## 1L Al2Se2Te (α-In2Se3 prototype, bottom→top Se-Al-Te-Al-Se), lowest structure found in 1×1 supercell search, polar lattice, SG C2
r2SCAN+rVV10 results
remark: not checked against measurements; the gap closes away from the polar form, so it's sensitive to the k-mesh; only roughly relaxed, and may have returned to the polar or another known form
energy relative to the polar phase: 19.00 meV per 5-atom cell

## single-layer α-In2Se3-structured AlInS3 with atomic planes S/Al/S/In/S from the bottom up, ref. polar phase with the 4-coordinated metal on the bottom, AbCaB stacking with both metals 6-coordinated and the central anion centred, polar-phase lattice constant
LDA results
remark: not checked against measurements
energy relative to the polar phase: 148.32 meV per 5-atom cell